Calculated properties

a-InGaZnO4 at a low density of 5.53 g/cm³, O atom (bonded to 2 In and 1 Ga; 3.24 Å from the defect) at interstitial H (charge +1; as a hydroxyl; nearest metals In at 2.5 Å, Zn at 2.6 Å, In at 2.6 Å, Zn at 2.7 Å and Ga at 2.9 Å) by HSE06 on r²SCAN geometries (remark: such values missed their lab check; a learned potential made the glass; includes a lasting rearrangement of the glass) → ¹⁷O quadrupole coupling constant (C_Q) 4.83 MHz